DFT results

[HSE06 hybrid DFT] Al₃₈VN₃₉ (space group No. 8): computed band gap = 3.15 eV
[HSE06 hybrid DFT] Mg2CdTe3 (space group Pnnm): computed band gap = 2.66 eV
[HSE06 hybrid DFT] Rb₄CaCl₆ (space group No. 167): computed band gap = 6.45 eV
[rev-vdW-DF2] CGSe (space group No. 10): computed band gap = 0.36 eV [observed: CuGaSe2 (phase not stated): band gap 1.65 eV (300 K, slightly Cu-poor, about 23% Cu)]